Relaxed structures from a DFT study of the aqueous oxidation of the Ge-Si bond of Ge(OH)3-SiH3 (a cluster model of SiGe) by H2O2 with HCl; 3 further explicit waters, its parts already together, multistep oxidation

They can include metastable forms and fragments. Learned potentials proposed many of the starting structures.

The reactants' complex (1 Cl, 1 Ge, 15 H, 8 O and 1 Si atoms, singlet), relaxed in B3LYP-D4 in a continuum of water:
26
pbc="F F F"
O -0.76 -0.505 -1.413
Ge -0.645 1.274 -1.145
O -0.091 1.744 -2.782
O 0.822 1.576 -0.101
Si -2.636 2.279 -0.254
O -1.461 -1.533 1.08
O -0.554 -2.615 1.347
Cl -0.45 0.932 2.652
O 2.6 -0.295 -0.072
O 1.797 -1.261 2.156
O 1.579 -1.79 -1.877
H -1.061 -0.957 -0.589
H -0.067 2.707 -2.904
H 0.545 1.522 0.848
H -2.239 3.447 0.561
H -3.467 2.696 -1.409
H -3.332 1.254 0.552
H -1.121 -0.785 1.649
H -1.013 -3.116 2.047
H 1.254 -0.509 2.486
H 1.963 0.503 -0.141
H 2.286 -0.935 -0.816
H 1.113 -1.918 1.902
H 2.34 -0.733 0.829
H 1.911 -1.627 -2.774
H 0.687 -1.354 -1.835

The products' complex (1 Cl, 1 Ge, 15 H, 8 O and 1 Si atoms, singlet), relaxed in B3LYP-D4 in a continuum of water:
26
pbc="F F F"
O -0.885 -0.644 2.146
Ge 0.785 -0.943 1.676
O 1.469 -2.222 2.69
O 1.923 0.387 1.884
Si 1.993 -1.659 -1.16
O -2.018 0.944 -1.306
O 0.78 -1.47 -0.037
Cl 1.056 3.08 0.611
O 0.168 1.963 -2.168
O -1.693 1.769 1.132
O -1.737 -1.589 -1.163
H -1.227 0.225 1.813
H 0.94 -3.036 2.68
H 1.636 1.232 1.451
H 2.241 -0.372 -1.854
H 3.238 -2.111 -0.494
H 1.528 -2.671 -2.134
H -2.003 1.28 -0.347
H -0.876 -1.659 -0.688
H 0.55 2.325 -1.329
H -1.145 1.304 -1.72
H 0.817 1.314 -2.483
H -0.859 2.301 1.054
H -2.342 2.335 1.581
H -2.392 -2 -0.577
H -1.945 -0.085 -1.26

An intermediate (1 Cl, 1 Ge, 15 H, 8 O and 1 Si atoms, singlet), relaxed in B3LYP-D4 in a continuum of water:
26
pbc="F F F"
O 2.499 1.626 -1.612
Ge 1.546 1.908 -0.032
O 1.799 -0.049 0.45
O -0.172 1.487 -1.025
Si -2.498 1.153 1.925
O 0.272 -0.091 -3.122
O 1.501 0.364 -3.72
Cl 1.165 -2.428 -1.409
O 0.492 -0.901 2.543
O -2.005 0.404 0.523
O -1.134 -2.109 0.691
H 3.105 2.361 -1.799
H 1.627 -0.76 -0.23
H -0.897 1.087 -0.452
H -1.372 1.902 2.533
H -3.002 0.141 2.883
H -3.574 2.104 1.562
H 0.54 -0.931 -2.649
H 1.93 0.873 -2.967
H -0.066 0.899 -1.832
H 1.332 -0.35 1.299
H 1.014 -1.479 3.121
H -1.726 -0.554 0.569
H -0.129 -1.495 2.063
H -1.763 -2.846 0.709
H -0.483 -2.315 -0.024

An intermediate (1 Cl, 1 Ge, 15 H, 8 O and 1 Si atoms, singlet), relaxed in B3LYP-D4 in a continuum of water:
26
pbc="F F F"
O 2.088 -0.194 -1.411
Ge 2.107 1.732 -1.034
O 2.244 1.44 0.797
O 0.026 1.561 -0.933
Si -0.276 1.09 2.843
O -0.779 -0.141 -2.875
O 0.426 -0.593 -3.52
Cl -1.608 -2.677 -1.364
O 0.762 -1.55 0.169
O -0.622 0.322 1.398
O -2.915 -0.735 0.758
H 2.981 -0.54 -1.575
H 1.377 -0.993 -0.528
H -0.247 1.144 -0.072
H -1.445 0.919 3.74
H -0.041 2.53 2.603
H 0.919 0.466 3.451
H -1.117 -0.966 -2.424
H 1.109 -0.481 -2.801
H -0.339 0.974 -1.653
H 2.529 2.249 1.249
H 0.026 -1.993 -0.353
H -1.549 -0.054 1.237
H 0.299 -0.857 0.735
H -3.343 -1.249 1.462
H -2.612 -1.404 0.099

An intermediate (1 Cl, 1 Ge, 15 H, 8 O and 1 Si atoms, singlet), relaxed in B3LYP-D4 in a continuum of water:
26
pbc="F F F"
O 0.622 0.744 -2.378
Ge -1.27 1.52 -2.026
O -0.945 1.144 -0.07
O -2.036 -0.154 -2.159
Si 0.628 -1.784 0.519
O 2.831 -0.988 -0.643
O 1.467 -1.38 -0.953
Cl 0.884 2.999 1.428
O -2.607 -0.181 1.545
O 2.55 1.746 -0.849
O -0.869 -2.24 2.337
H 2.784 0.005 -0.676
H -0.388 1.783 0.471
H -2.668 -0.18 -2.895
H 1.312 -2.996 1.013
H 0.858 -0.594 1.35
H -0.669 -1.999 -0.144
H 3.305 2.304 -1.091
H -3.359 -0.559 1.059
H -1.618 0.69 0.516
H -3.008 0.377 2.232
H 2.1 2.197 -0.088
H 1.343 1.304 -1.971
H -0.486 -2.071 3.213
H -1.551 -1.541 2.215
H 0.789 -0.145 -1.956

An intermediate (1 Cl, 1 Ge, 15 H, 8 O and 1 Si atoms, singlet), relaxed in B3LYP-D4 in a continuum of water:
26
pbc="F F F"
O -1.102 -3.546 -0.502
Ge 0.205 -2.755 0.538
O 0.641 -1.374 -0.948
O -1.208 -1.543 1.3
Si 3.019 1.943 -0.485
O 2.412 0.361 1.436
O 2.387 0.44 -0.013
Cl -1.491 0.133 -2.525
O -0.173 0.818 1.842
O -1.005 2.245 -0.25
O -3.254 -0.972 -0.219
H 1.446 0.529 1.659
H 1.277 -0.671 -0.65
H -2.018 -1.361 0.714
H 2.951 1.861 -1.959
H 4.408 2.063 0.007
H 2.174 3.028 0.057
H -2.797 -0.635 -1.029
H -0.422 1.275 2.66
H -0.822 -4.433 -0.778
H -0.478 1.4 1.086
H -0.848 -0.646 1.581
H -0.356 2.897 -0.558
H -1.13 1.628 -1.01
H -3.721 -1.772 -0.509
H -0.096 -0.913 -1.445
